Simulation summary

Crystal  Symmetry  Case  Functional  Remark  Result
NiCo2Si6  Immm  -  PET-OMAD-S (machine-learned potential)  -  V/N 12.6 Å³/atom
SnAlTe2  P4/mmm  on the lattice of InSnTe2  LDA  -  mean density of states in a window of roughly ±0.2 eV centred on EF 0.448 states/eV per atom; mean Fermi speed 5.527 10⁵ m/s
Al3YN4  Cm  on the lattice of InAl3N4  PBEsol  -  average nearest-neighbor distance 1.907 Å; ⟨dNN⟩ (Y site, 4-fold coordination) 2.129 Å
AlTi3N4  R-3m  -  PBEsol  -  elastic stiffness coefficient c33 549.2 GPa; elastic stiffness coefficient c44 199.9 GPa; νH 0.220; longitudinal sound speed in the polycrystalline material 10.30 km s⁻¹; vt (polycrystal) 6.168 km s⁻¹; ΘD (elastic) 973.9 K
SnZrSr2O6  Pmm2  -  PBEsol  doubtful  reciprocal of the direction-averaged inverse hole effective mass 1.346 m_e
TiSiO4 (titanium orthosilicate)  P21/c  on the lattice of SnSiO4  PBEsol  -  reciprocal of the direction-averaged inverse hole effective mass 1.830 m_e
SnGe2O6  C2  -2.4% biaxial strain in the (001) plane  PET-OMat-S (machine-learned potential)  -  V/N 15.1 Å³/atom
Al2SeS  -  sheet  r2SCAN  -  ionization potential 6.20 eV